Calculated properties

1. NaLiSnO3 in C2/m: r²SCAN m*_DOS (electrons) 0.39 m_0, electron effective density of states (Nc) at 300 K 6.2e+18 cm⁻³, gap to the next-higher conduction band 3.55 eV, effective hole mass 5.9 m_0, valence band DOS mass 18 m_0, effective density of states at the valence band edge at 300 K 1.8e+21 cm⁻³
2. KCu2F5 in C2/c: r²SCAN m*_DOS (electrons) 13 m_0, electron effective density of states (Nc) at 300 K 1.2e+21 cm⁻³, energy separation to the next conduction band of the same spin 0.05 eV, effective hole mass 18 m_0, valence band DOS mass 14 m_0, effective density of states at the valence band edge at 300 K 1.3e+21 cm⁻³
3. Mn3FeO8 in R-3m: r2SCAN+U+rVV10 m*_DOS (electrons) 1.4 m_0, electron effective density of states (Nc) at 300 K 4.1e+19 cm⁻³, energy separation to the next conduction band of the same spin 0.44 eV, energy distance to the bottom of the conduction band of opposite spin 0.29 eV, effective hole mass 2.6 m_0, valence band DOS mass 2.7 m_0
4. Nd3Si2S8I in C2/c: r²SCAN m*_DOS (electrons) 2.6 m_0, electron effective density of states (Nc) at 300 K 1.1e+20 cm⁻³, gap to the next-higher conduction band 0.00 eV, effective hole mass 1.4 m_0, valence band DOS mass 1.7 m_0, effective density of states at the valence band edge at 300 K 5.7e+19 cm⁻³
5. Li7IrO6 in R3: r²SCAN m*_DOS (electrons) 17 m_0, electron effective density of states (Nc) at 300 K 1.8e+21 cm⁻³, energy separation to the next conduction band of the same spin 0.01 eV, effective hole mass 7.1 m_0, valence band DOS mass 9.5 m_0, effective density of states at the valence band edge at 300 K 7.3e+20 cm⁻³
6. NaTlNpBr6 in P-31c: r2SCAN+rVV10 m*_DOS (electrons) 13 m_0, electron effective density of states (Nc) at 300 K 1.1e+21 cm⁻³, energy separation to the next conduction band of the same spin 0.00 eV, energy distance to the bottom of the conduction band of opposite spin 0.62 eV, effective hole mass 2.1 m_0, valence band DOS mass 1.1 m_0
7. In2P2O7 in P21/c: r²SCAN m*_DOS (electrons) 1.7 m_0, electron effective density of states (Nc) at 300 K 5.7e+19 cm⁻³, gap to the next-higher conduction band 0.00 eV, effective hole mass 5.7 m_0, valence band DOS mass 7.0 m_0, effective density of states at the valence band edge at 300 K 4.6e+20 cm⁻³
8. C14H10Au2CuN6 in P21/c: r2SCAN+rVV10 m*_DOS (electrons) 13 m_0, electron effective density of states (Nc) at 300 K 1.2e+21 cm⁻³, energy separation to the next conduction band of the same spin 0.00 eV, energy distance to the bottom of the conduction band of opposite spin 1.32 eV, valence band DOS mass 17 m_0, effective density of states at the valence band edge at 300 K 1.7e+21 cm⁻³
9. Cs6NiSi2S8 in P-1: r2SCAN+rVV10 m*_DOS (electrons) 3.9 m_0, electron effective density of states (Nc) at 300 K 2e+20 cm⁻³, gap to the next-higher conduction band 1.39 eV, effective hole mass 27 m_0, valence band DOS mass 16 m_0, effective density of states at the valence band edge at 300 K 1.6e+21 cm⁻³
10. Au(AsF6)F in Imma: r²SCAN m*_DOS (electrons) 5.7 m_0, electron effective density of states (Nc) at 300 K 3.4e+20 cm⁻³, energy separation to the next conduction band of the same spin 2.89 eV, effective hole mass 7.2 m_0, valence band DOS mass 9.3 m_0, effective density of states at the valence band edge at 300 K 7.1e+20 cm⁻³
11. DyAl3C3 in P63/mmc: r²SCAN m*_DOS (electrons) 0.81 m_0, electron effective density of states (Nc) at 300 K 1.8e+19 cm⁻³, gap to the next-higher conduction band 0.17 eV, effective hole mass 0.35 m_0, valence band DOS mass 0.51 m_0, effective density of states at the valence band edge at 300 K 9.1e+18 cm⁻³
12. C32H24Br4N8O10Zn in P-1: r2SCAN+rVV10 m*_DOS (electrons) 6.6 m_0, electron effective density of states (Nc) at 300 K 4.2e+20 cm⁻³, gap to the next-higher conduction band 0.07 eV, effective hole mass 3.7 m_0, valence band DOS mass 7.3 m_0, effective density of states at the valence band edge at 300 K 4.9e+20 cm⁻³
13. KMnSbI6 in P312: r2SCAN+U+rVV10 m*_DOS (electrons) 2.1 m_0, electron effective density of states (Nc) at 300 K 7.7e+19 cm⁻³, energy separation to the next conduction band of the same spin 0.00 eV, effective hole mass 4.6 m_0, valence band DOS mass 10 m_0, effective density of states at the valence band edge at 300 K 8.3e+20 cm⁻³
14. Tl2AlPu3O12 in C2/m: r²SCAN m*_DOS (electrons) 2.7 m_0, electron effective density of states (Nc) at 300 K 1.1e+20 cm⁻³, energy separation to the next conduction band of the same spin 0.06 eV, energy distance to the bottom of the conduction band of opposite spin 0.22 eV, effective hole mass 28 m_0, valence band DOS mass 16 m_0
15. Tl3AgPu2Se6 in C2/m: r2SCAN+rVV10 m*_DOS (electrons) 9.0 m_0, electron effective density of states (Nc) at 300 K 6.8e+20 cm⁻³, energy separation to the next conduction band of the same spin 0.00 eV, effective hole mass 2.5 m_0, valence band DOS mass 5.5 m_0, effective density of states at the valence band edge at 300 K 3.3e+20 cm⁻³
16. Mg4GeSe6 in Cc: r2SCAN+rVV10 m*_DOS (electrons) 0.27 m_0, electron effective density of states (Nc) at 300 K 3.4e+18 cm⁻³, gap to the next-higher conduction band 0.91 eV, effective hole mass 0.89 m_0, valence band DOS mass 1.1 m_0, effective density of states at the valence band edge at 300 K 3.1e+19 cm⁻³
17. K2MgPuSe4 in P2/m: r2SCAN+rVV10 m*_DOS (electrons) 10 m_0, electron effective density of states (Nc) at 300 K 8.4e+20 cm⁻³, energy separation to the next conduction band of the same spin 0.00 eV, effective hole mass 2.8 m_0, valence band DOS mass 4.2 m_0, effective density of states at the valence band edge at 300 K 2.2e+20 cm⁻³
18. Na2Ga2GeS6 in Fdd2: r²SCAN m*_DOS (electrons) 1.1 m_0, electron effective density of states (Nc) at 300 K 2.7e+19 cm⁻³, gap to the next-higher conduction band 0.20 eV, effective hole mass 2.0 m_0, valence band DOS mass 1.8 m_0, effective density of states at the valence band edge at 300 K 5.9e+19 cm⁻³
19. orthorhombic BaBr2 in Pnma: r2SCAN+rVV10 m*_DOS (electrons) 0.65 m_0, electron effective density of states (Nc) at 300 K 1.3e+19 cm⁻³, gap to the next-higher conduction band 0.46 eV, effective hole mass 2.0 m_0, valence band DOS mass 5.0 m_0, effective density of states at the valence band edge at 300 K 2.8e+20 cm⁻³
20. V2O3F3 in P1: r2SCAN+U m*_DOS (electrons) 4.2 m_0, electron effective density of states (Nc) at 300 K 2.1e+20 cm⁻³, energy separation to the next conduction band of the same spin 0.09 eV, effective hole mass 48 m_0, valence band DOS mass 24 m_0, effective density of states at the valence band edge at 300 K 2.9e+21 cm⁻³
21. Ba3Mn2RuO9 in R3m: r2SCAN+U m*_DOS (electrons) 7.9 m_0, electron effective density of states (Nc) at 300 K 5.6e+20 cm⁻³, energy separation to the next conduction band of the same spin 0.03 eV, effective hole mass 8.1 m_0, valence band DOS mass 7.2 m_0, effective density of states at the valence band edge at 300 K 4.8e+20 cm⁻³
22. LiVO2(IO3)2 in P21/c: r²SCAN m*_DOS (electrons) 5.9 m_0, electron effective density of states (Nc) at 300 K 3.6e+20 cm⁻³, gap to the next-higher conduction band 0.00 eV, effective hole mass 6.7 m_0, valence band DOS mass 6.8 m_0, effective density of states at the valence band edge at 300 K 4.5e+20 cm⁻³
23. Cs3AcBi2O6 in P-3m1: r2SCAN+rVV10 m*_DOS (electrons) 2.2 m_0, electron effective density of states (Nc) at 300 K 8.5e+19 cm⁻³, gap to the next-higher conduction band 0.54 eV, effective hole mass 1.9 m_0, valence band DOS mass 4.3 m_0, effective density of states at the valence band edge at 300 K 2.2e+20 cm⁻³
24. KEuBr3 in Cmcm: r2SCAN+rVV10 m*_DOS (electrons) 0.54 m_0, electron effective density of states (Nc) at 300 K 9.9e+18 cm⁻³, energy separation to the next conduction band of the same spin 0.10 eV, energy distance to the bottom of the conduction band of opposite spin 0.53 eV, effective hole mass 29 m_0, valence band DOS mass 23 m_0